Simulation summary

ωB97X-D3(BJ) gives gaseous Ti(C5Me5)(OMe)3⁻ (doublet, anion of: trimethoxo(pentamethylcyclopentadienyl)titanium) a lowest single-ligand methoxide spin population (Hirshfeld analysis) of 0.03 and a highest Hirshfeld spin density on a single methoxy group of 0.04.